Calculated properties

BiHf₄AsP₂ (space group P6̄m2, no. 187) by PBEsol+SOC -> plasma energy 2.1 eV, root mean square Fermi speed 0.38 ×10⁶ m/s, coupling weighted logarithmic mean phonon energy 14 meV, coupling weighted root mean square phonon energy 21 meV, lambda times mean square phonon energy 67 meV², phonon energy below which half of lambda lies 14 meV
Ti₃SiO (space group Cmcm, no. 63) by r2SCAN -> plasma energy 3.1 eV, root mean square Fermi speed 0.36 ×10⁶ m/s, states of both spins at Fermi level 0.36 per eV per atom, electron phonon coupling lambda 0.26, transport electron phonon coupling 0.27, phonon energy below which half of the transport coupling lies 30 meV
Au₄Mg₂Ca (space group I4/mmm, no. 139) by r2SCAN -> plasma energy 5.4 eV, root mean square Fermi speed 0.88 ×10⁶ m/s, states of both spins at Fermi level 0.29 per eV per atom, electron phonon coupling lambda 0.28, transport electron phonon coupling 0.29, phonon energy below which half of the transport coupling lies 7.7 meV
tricopper silicide (space group Imm2, no. 44) by r2SCAN -> plasma energy 7.3 eV, root mean square Fermi speed 1.00 ×10⁶ m/s, coupling weighted logarithmic mean phonon energy 19 meV, coupling weighted root mean square phonon energy 24 meV, lambda times mean square phonon energy 170 meV², phonon energy below which half of lambda lies 20 meV